{"compound": "Sr2PtAl", "space_group": "R3m", "method": "mBEEF", "volume [Å³ per atom]": 34}
{"compound": "silver silicide Ag6Si", "space_group": "R-3m, No. 166", "method": "HSEsol", "density of states within about 0.2 eV of the Fermi level [states/eV per atom]": 0.226}
{"compound": "N2Te3O2", "space_group": "C2/c, No. 15", "method": "HSE06+D3(BJ)", "calculated band gap [eV]": 0.0}
{"compound": "calcium iron nickel silicide CaFeNiSi2", "space_group": "I-4m2, No. 119", "system": "-3% equibiaxial strain in (001)", "method": "r²SCAN-L", "density of states within about 0.2 eV of the Fermi level [states/eV per atom]": 0.426, "energy relative to the unstrained cell [meV/atom]": 22.64, "mean in-plane stress, positive in tension [GPa]": -8.052}
{"compound": "Li-Nb-Ir-Al compound LiNbIrAl", "space_group": "P4_222, No. 93", "method": "SCAN", "calculated band gap [eV]": 0.0}
{"compound": "ordered In0.2Ga0.8P0.8Sb0.2", "space_group": "Imm2, No. 44", "system": "-2% equibiaxial strain in (001)", "method": "DFT-LDA", "remark": "doubtful: the gap is so narrow that the bands may be crossed or inverted", "calculated smallest direct gap [eV]": 0.053}
{"compound": "magnesium beryllium zinc telluride Mg2BeZn2Te5", "space_group": "I-4m2, No. 119", "system": "-1.6% [110] uniaxial strain", "method": "MS0", "calculated smallest direct gap [eV]": 2.249}
{"compound": "Ni-Au-In compound NiAu3In", "space_group": "I4mm, No. 107", "system": "at 5 GPa", "method": "vdW-DF3-opt1", "density of states within about 0.2 eV of the Fermi level [states/eV per atom]": 0.510}
{"compound": "lanthanum molybdenum nitride LaMoN3", "space_group": "P2_1/m, No. 11", "system": "-2% equibiaxial strain in (001)", "method": "r2SCAN meta-GGA", "volume [Å³ per atom]": 17}
{"compound": "CaRuPb2O6", "space_group": "R-3", "method": "PBEsol+DMFT", "largest lasting moment of a d shell in the paramagnet [μB]": 1.250, "largest instantaneous moment of a d shell [μB]": 2.033}
{"compound": "Fe-Rh-Zn compound FeRh2Zn", "space_group": "P4/mmm, No. 123", "method": "DFT (PBEsol)", "density [g/cm³]": 10.38, "mean distance to the nearest neighbour [Å]": 2.561, "lattice constant a [Å]": 2.975, "lattice constant c [Å]": 5.910, "mean distance from the Zn site to its 14 nearest neighbours [Å]": 2.752}
{"compound": "Mn2IrCo2PdGa2", "space_group": "P-4m2, No. 115", "system": "at 4 GPa", "method": "r2SCAN meta-GGA", "volume [Å³ per atom]": 13}
{"compound": "Au2CO3", "space_group": "P21/m", "method": "rev-vdW-DF2", "lattice constant a [Å]": 3.045, "lattice constant b [Å]": 9.383, "lattice constant c [Å]": 5.731, "density [g/cm³]": 9.299, "mean distance to the nearest neighbour [Å]": 1.569, "β of the conventional cell [°]": 98.09}
{"compound": "Ga3AlSe3S", "space_group": "P3m1", "system": "-0.75% biaxial strain in the (0001) plane", "method": "rev-vdW-DF2", "energy relative to the unstrained cell [meV/atom]": 1.165, "mean in-plane stress, positive in tension [GPa]": -0.874}
{"compound": "B2PAs", "space_group": "R3m, No. 160", "system": "+2.4% equibiaxial strain in (10-10)", "method": "evGW@r²SCAN", "calculated smallest direct gap [eV]": 3.553}
{"compound": "Pt-Ni-Sn compound Pt2Ni3Sn4", "space_group": "P3m1, No. 156", "method": "AM05", "formation energy [eV per atom]": -0.3}
{"compound": "Sc-Nb-Fe compound ScNb4Fe5", "space_group": "P4/mmm, No. 123", "system": "-1.2% [100] uniaxial strain", "method": "vdW-DF2", "density of states within about 0.2 eV of the Fermi level [states/eV per atom]": 0.843, "spin polarisation near the Fermi level [%]": 58.52, "largest spin moment on one atom [μB]": 1.091}
{"compound": "Ta-Rh-Cu compound TaRhCu4", "space_group": "F-43m, No. 216", "method": "SCAN+rVV10", "formation energy [eV per atom]": -0.2}
{"compound": "strontium zirconium ruthenium oxide Sr2ZrRuO6", "space_group": "Fm-3m, No. 225", "method": "LDA+U", "volume [Å³ per atom]": 13}
{"compound": "Mn-In compound Mn5In", "space_group": "Cmmm, No. 65", "method": "DFT (PBEsol)", "density [g/cm³]": 8.761, "mean distance to the nearest neighbour [Å]": 2.417, "lattice constant a [Å]": 3.833, "lattice constant b [Å]": 10.08, "lattice constant c [Å]": 3.822, "mean distance from the In site to its 14 nearest neighbours [Å]": 2.762}
{"compound": "NbMoSi2C4", "space_group": "P3m1", "method": "r2SCAN meta-GGA", "bulk modulus [GPa]": 210}
{"compound": "Ca-Ni-Ga compound CaNi4Ga3", "space_group": "R-3m, No. 166", "method": "MACE-MPA-0 (machine-learned potential)", "bulk modulus [GPa]": 90}
{"compound": "YBi", "space_group": "Pm-3m", "experiment": "YBi (NaCl type, Fm-3m): formation enthalpy = -44 kcal/mol", "method": "PET-OMat-S (machine-learned potential)", "formation energy [eV per atom]": -0.6}
{"compound": "Mg-Pt-Zn-In compound Mg2Pt2ZnIn", "space_group": "P-4m2, No. 115", "method": "HSE06 hybrid DFT", "calculated band gap [eV]": 0.0}